DFT results

Crystal, Case, Functional, Remark, Result
gaseous InH3(NHMe2)⁻, "doublet, in loosely held pieces, anion of: (dimethylamine)trihydridoindium", ωB97X-D3(BJ), the ion is at best metastable, Hirshfeld partial charge on indium -0.21 e; Hirshfeld spin on In 0.82
gaseous InH3(NCMe), name: (acetonitrile)trihydridoindium, ωB97X-D3(BJ), -, Hirshfeld partial charge on indium 0.31 e; Hirshfeld charge per terminal H on the central In atom -0.17 e; Hirshfeld charge on the acetonitrile ligand 0.20 e
gaseous InBr3⁻, "doublet, anion of: indium tribromide", ωB97X-D3(BJ), -, Hirshfeld partial charge on indium 0.20 e; Hirshfeld charge per Br atom -0.40 e; Hirshfeld spin on In 0.64; spin population (Hirshfeld) of each bromine atom 0.12
gaseous In(NEtMe)3⁺, "doublet, cation of: tris(ethylmethylamido)indium", ωB97X-D3(BJ), -, Hirshfeld partial charge on indium 0.69 e; least positive Hirshfeld charge on one ethylmethylamido ligand -0.05 e; most positive Hirshfeld charge on one ethylmethylamido ligand 0.40 e; Hirshfeld spin on In 0.01; lowest Hirshfeld spin population on one ethylmethylamido ligand 0.01; highest Hirshfeld spin population on one ethylmethylamido ligand 0.97
gaseous InCl(NMe3)⁺, "doublet, cation of: chloro(trimethylamine)indium", ωB97X-D3(BJ), -, Hirshfeld partial charge on indium 0.68 e; Hirshfeld partial charge on chlorine -0.17 e; Hirshfeld charge on the trimethylamine ligand 0.49 e; Hirshfeld spin on In 0.67; Hirshfeld spin on Cl 0.16; Hirshfeld spin population on the trimethylamine ligand 0.17
gaseous In(iPr-fmd)2, "name: bis(N,N'-diisopropylformamidinato)indium", ωB97X-D3(BJ), -, "Hirshfeld partial charge on indium 0.39 e; Hirshfeld charge on each N,N'-diisopropylformamidinato ligand -0.20 e; Hirshfeld spin on In 0.71; Hirshfeld spin population on each N,N'-diisopropylformamidinato ligand 0.14"
gaseous InMe2(GeH3), name: (germyl)dimethylindium, ωB97X-D3(BJ), -, Hirshfeld partial charge on indium 0.52 e; charge per CH3 ligand (Hirshfeld) -0.19 e; Hirshfeld charge on the germyl ligand -0.14 e
gaseous InMe(O2CH)⁻, "singlet, anion of: (formato)(methyl)indium", ωB97X-D3(BJ), -, Hirshfeld partial charge on indium 0.01 e; Hirshfeld charge of the methyl ligand -0.39 e; Hirshfeld charge on the formato ligand -0.62 e
gaseous InCl3(PMe3), name: trichloro(trimethylphosphine)indium, ωB97X-D3(BJ), -, Hirshfeld partial charge on indium 0.45 e; Hirshfeld charge per Cl atom -0.30 e; Hirshfeld charge on the trimethylphosphine ligand 0.46 e
gaseous InMe3(PMe3)⁺, "doublet, cation of: trimethyl(trimethylphosphine)indium", ωB97X-D3(BJ), -, Hirshfeld partial charge on indium 0.53 e; least positive Hirshfeld charge on one methyl ligand -0.11 e; most positive Hirshfeld charge of an individual coordinated methyl group 0.18 e; Hirshfeld charge on the trimethylphosphine ligand 0.50 e; Hirshfeld spin on In 0.12; lowest spin population on any one methyl ligand from Hirshfeld analysis 0.03
gaseous In(OH)3, name: trihydroxoindium, ωB97X-D3(BJ), -, Hirshfeld partial charge on indium 0.83 e; net Hirshfeld charge per coordinated OH group -0.28 e
gaseous InMe2(acac), name: (acetylacetonato)dimethylindium, ωB97X-D3(BJ), -, Hirshfeld partial charge on indium 0.60 e; charge per CH3 ligand (Hirshfeld) -0.17 e; Hirshfeld charge of the acetylacetonate ligand -0.25 e